We ran r2SCAN+U on the (01-15) trigonal Ni$_6$HgO$_7$ surface (P-3m1) and found that its surface energy σ is 1.08 J/m2.

When the (103) surface of CdIn2PbAs4 (I-42m) is calculated with r2SCAN+rVV10, the surface energy σ is 0.65 J/m2.

We ran DFT-r2SCAN on the (11-20) hexagonal AuCoO$_2$ surface (P6$_3$/mmc) (no spin) and found that its surface energy σ is 1.67 J/m2.

When the (210) surface of Hf3Ni8Zn5 (Pm-3m) (no spin) is calculated with DFT-PBEsol, the surface energy σ is 2.12 J/m2.

When the (331) cubic Ca$_8$LiNa$_7$As$_8$ surface (F-43m) is calculated with DFT-r2SCAN (remark: may be polar), the surface energy σ is 0.60 J/m2.

We ran DFT-r2SCAN on the (331) cubic AlNbMn$_2$ surface (Fm-3m) and found that its surface energy σ is 2.01 J/m2.

When the (001) tetragonal In$_2$GePo surface (I-42d) is calculated with r2SCAN+rVV10, the surface energy σ is 0.65 J/m2.

When the (321) cubic BiAuBa$_2$ surface (Fm-3m) is calculated with r2SCAN+rVV10, the surface energy σ is 0.63 J/m2.

We ran r2SCAN+rVV10 on the (111) monoclinic In$_2$Tl$_2$Se$_3$ surface (P2$_1$/c) and found that its surface energy σ is 0.49 J/m2.

When the (100) cubic RhFe$_3$ surface (Fm-3m) is calculated with DFT-r2SCAN, the surface energy σ is 2.65 J/m2.

We ran DFT-PBEsol on the (212) orthorhombic HgAu$_3$V$_{10}$Nb$_2$ surface (Pmmm) and found that its surface energy σ is 2.36 J/m2.

We ran r2SCAN+rVV10 on the (130) monoclinic KSbTe$_2$ surface (C2/c) and found that its surface energy σ is 0.26 J/m2.